Q: What does r2SCAN+rVV10 give for P21/c HfO₂ with 6.25% of the cations replaced by Sn (clamped to the polar phase's (111) plane at 0% biaxial strain, in its own lowest orientation, one quasi-random Hf30Sn2O64 cell) (remark: not checked against measurements; the monoclinic phase is strongly distorted)?
A: The orientationally averaged static dielectric constant, clamped cell is 24.4, the static relative permittivity perpendicular to the film, strain fixed, long axis ~55° and twofold axis ~55° from the normal, normal in its acute angle is 19.9, the average high-frequency dielectric constant ε∞ is 4.54, the smallest principal static relative permittivity, strain-clamped is 14.8, the intermediate principal component of the static permittivity tensor (clamped) is 22.0 and the largest principal static dielectric constant at fixed strain is 36.3.

Task: estimate the r2SCAN+rVV10 result for the polar Pca2₁ phase of HfO₂ with 6.25 cat.% Sc and compensating vacancies on 1.56% of O sites ((111) film at +2% biaxial strain, one quasi-random Hf30Sc2O63 cell).
Answer: volume per cation 33.89 Å^3, d_polar, anion average, referenced to fluorite sites 0.251 angstrom and (σxx + σyy)/2 with z along the plane normal, tensile positive 6.7 GPa

Task: estimate the rev-vdW-DF2 result for the reaction SiH2SiH2* → 2 SiH2* on Mo/Si-terminated tetragonal MoSi2(110).
Answer: length of the breaking Si-Si bond at the TS 3.24 angstrom, rigid-slab imaginary frequency at the first-order saddle point, given as a positive number 113 cm⁻¹, net Bader charge of the adsorbate at the transition state -0.53 e and E_ZPE(TS) − E_ZPE(IS) -0.04 eV

Task: estimate the rev-vdW-DF2//r2SCAN+rVV10 result for the reaction Mo(cht)(CO)3 → Mo(cht)(CO)2* + CO (Mo(cht)(CO)3 = tricarbonyl(cycloheptatriene)molybdenum) at a full inhibitor layer of (dimethylamino)trimethylsilane (bound by SiMe3(NMe2) + H* → SiC3H9* + C2H7N; 2.8 per nm²) on OH-terminated amorphous SiO₂ (4.1 OH nm⁻²) (1.45 nm² cell) (remark: not checked against measurements; a spectator ligand has slipped on or left its metal; from a constrained structure, not a true saddle; one patch of a glass that a learned potential made; the slab has a lower form).
Answer: transition-state level, with the zero of energy at the separated reactants 2.76 eV, transition-state energy relative to the adsorbed state 3.29 eV and ΔE‡ shift of the TS level by the inhibitor (inhibited − uninhibited, best site on each) 1.93 eV

Task: estimate the rev-vdW-DF2 result for one B atom adsorbed on the Ta-terminated side of a clean θ-TaN(0001) slab.
Answer: shortest adatom–Ta bond length at the global-minimum site 2.19 angstrom, height h at the preferred adsorption site, above the top atom of the clean surface 1.36 angstrom, atoms-in-molecules (AIM) charge at the lowest-energy site -1.12 e and absolute Hirshfeld spin moment of the adatom at its most stable site 0.00 μ_B

Q: What does ωB97M-V/SMD//B3LYP-D4 with no outer waters give for [Co(SO₄)(H₂O)₅]+ (solvent: water) (octahedral, singlet, ligand bound by 1 sulfuryl O; ligand, in any protonation state: sulfate)?
A: The Wiberg bond order from Co to the ligand's sulfuryl O is 0.45, the smallest Co–O(water) Wiberg bond index (WBI) is 0.31 and the max. WBI(Co–OH2) is 0.38.

Q: What does optB88-vdW//rev-vdW-DF2 give for SiBr(CH₃)₃* → Si(CH₃)₃* + Br* on Mo(110) (remark: not checked against measurements)?
A: The reaction energy with each species adsorbed separately is -1.60 eV.

Q: What does ωB97M-V/SMD//B3LYP-D4 give for the second transition state in the aqueous cleavage of the Ge-H bond of Ge(GeH3)2F-H (a cluster model of germanium) by HF (3 further explicit waters, etchant at 1 mol/L, associative path; at this point: Ge-H breaks and H transfer)?
A: The Wiberg bond index (WBI) for the Ge-H bond to the departing group is 0.40, the IAO charge on the central Ge atom is 0.86 e and the partial charge on the leaving hydrogen from intrinsic atomic orbital analysis is -0.28 e.

Q: What does DFT-HSE06 give for a complex of O-site F and O-site F in HfO₄Zr [Pc] (an ordered alloy, in its lowest form at each charge) (remark: the pair may not be bound; not checked against measurements)?
A: The Ω_rel for q = +2 with EF at the valence-band maximum is 1.8 Å^3, the charge-state +2 relaxation volume, Fermi level pinned to the conduction band edge is 5.3 Å^3, the change in formation energy per unit tensile biaxial strain in the (001) plane for charge state +2 with the Fermi level at the valence band maximum is -35 meV/% and the strain derivative of the defect formation energy under uniaxial tension along [100], charge state +2, Fermi level at the VBM is -54 meV/%.

Q: What does spin-polarized r2SCAN+rVV10 on geometries relaxed without spin give for a wurtzite Al₀.₆₇Sc₀.₃₃N(0001) capacitor with short-circuited Pt(111) electrodes (8 cation planes thick, ordered alloy with zigzag chains of the rarer cation, fcc Pt strained to fit the film, abrupt single-domain model, with 1/3 H added for each outermost cation at its top interface, polarized away from the top interface) (remark: not checked against measurements; includes any change in the interface's reconstruction)?
A: The energy change from the stoichiometric interface (relative to H2 at 0 K, uncorrected) is -0.55 eV per H added.

Q: What does CCSD(T)//PBE0-D3(BJ) give for the gas-phase reaction AsH2(iBu) → AsH3 + Me2C=CH2 (remark: not checked against measurements)?
A: The ΔH_298K for the reaction is 76.4 kJ/mol.

Task: estimate the HSE06 + Boltzmann transport with a constant relaxation time result for Mg₂Ni₃Si Laves phase (r2SCAN structure) (remark: the same calculation in r2SCAN missed its lab check on Hall coefficients for a constant mean free path; a component's sign depends on the scattering that is assumed; so anisotropic that a polycrystal's value can lie far from the mean).
Answer: ordinary Hall coefficient R0 at 295 K in a weak field parallel to a (negative for electron-like carriers) -1.44 ×10⁻¹⁰ m³/C, ordinary Hall resistivity per unit field ρH/B at 295 K for weak B along c (negative for electron-like conduction) 0.406 ×10⁻¹⁰ m³/C and orientation-averaged normal Hall coefficient at 295 K (low field, negative for n-type conduction) -0.823 ×10⁻¹⁰ m³/C